Nb6GeC3 in P21/m, No. 11 / r2SCAN meta-GGA / avg. imaginary dielectric constant from band-to-band transitions (800–2500 nm): 46.3 / average C_abs/V of a small sphere in water (λ = 700–1350 nm): 4.3 μm² per μm³ / average C_abs/V of a small sphere in water (λ = 400–700 nm): 12.7 μm² per μm³
MgNi4O8 in R-3m, temperature: 300, mass of: Mg, mass: 58.7 / Boltzmann equation in r2SCAN+U, with Mg's mass set to 58.7 (remark: without scattering by spins) / directionally averaged κ_L at 300 K from the r2SCAN+U phonon BTE with one element's mass altered: 24.29 W m-1 K-1 / κ_L along the highest-κ_L direction with one element's mass modified (BTE, r²SCAN+U, 300 K): 32.00 W m-1 K-1 / lowest directional κ_L at 300 K (r2SCAN+U, phonon BTE, one element's mass altered): 8.86 W m-1 K-1 / lattice thermal conductivity anisotropy ratio κ_max/κ_min at 300 K (BTE, r2SCAN+U, one element's mass changed): 3.61 / mean lattice thermal conductivity κ_l at 300 K with all elements monoisotopic and one assigned a different mass (Boltzmann transport, r2SCAN with a Hubbard U): 25.42 W m-1 K-1 / lattice thermal conductivity along the a axis at 300 K from the Boltzmann transport equation using r²SCAN+U, with the mass of one element altered: 32.00 W m-1 K-1
Tb3ReB7 in Cmcm / PBEsol with the coupling to phonons / linear specific heat coefficient: 17.55 mJ/(mol K²)
intermetallic SrMgZnSn2 in P4/nmm, No. 129 / the Boltzmann equation for a metal (on r2SCAN's electron-phonon coupling, with PBEsol's spin-orbit correction) / r2SCAN electron mean free path at 300 K, including any spin-orbit correction: 12.9 nm / ρ_ph(300 K) from r2SCAN with any SOC correction: 22.90 micro-ohm cm / 300 K resistivity of 8-nm-wide square nanowires from r2SCAN, corrected for spin-orbit interaction where applicable: 40.2 micro-ohm cm / electron transport relaxation time τ_tr at 300 K (Drude model, r2SCAN, incl. any SOC correction): 11.9 fs / resistivity anisotropy ρ_max/ρ_min: 18.85 / ρ_el-ph (T = 300 K, lowest-resistivity direction): 15.67 micro-ohm cm
potassium manganese selenide K2MnSe2 in Ibam, No. 72 / r2SCAN+rVV10 / maximum local moment m_max: 4.16 Bohr magnetons / magnetisation μ_0M: 0.00 T / energy of the lowest non-ferromagnetic order relative to the ferromagnetic state: -170 meV per magnetic atom
Sc2SbS in R-3m, No. 166 / r2SCAN meta-GGA / B_0: 84 GPa
intermetallic Th5Sc3 in Cmmm, No. 65 / r2SCAN meta-GGA / B_0: 53 GPa
scandium hafnium nitride ScHfN2 in I41/amd, No. 141 / r2SCAN meta-GGA / optical transmission window width above the lowest-energy plasmon: 0.45 eV / spectral bandwidth of optical hyperbolicity: 0.00 eV / C*: 98 / CIE 1976 lightness (L*): 90 / a* (+ red, − green): -9 / CIE 1976 colour parameter b*: 98
intermetallic MnRhZn6 in P4/mmm, No. 123 / r2SCAN meta-GGA / spectral bandwidth of optical hyperbolicity: 0.00 eV / C*: 13 / CIE 1976 lightness (L*): 83.5 / a* (+ red, − green): 0.00 / CIE 1976 colour parameter b*: 13 / minimum ħω_p over polarizations: 2.69 eV
intermetallic Ta3W2 in I4/mmm, No. 139 / r2SCAN+rVV10 / E_form: -0.09 eV atom⁻¹
AsTe in Fm-3m, No. 225 / r2SCAN+rVV10 / elastic shear modulus: 24 GPa / Young's modulus: 65 GPa
Be(OH)2 in P212121, No. 19, (001) face / r2SCAN meta-GGA / specific surface energy: 0.75 J/m²